Simulation summary

ordered Li2Ge0.5Si0.5S3 (space group Cm) by MACE-MPA-0 (machine-learned potential) => formation enthalpy -0.98 eV/atom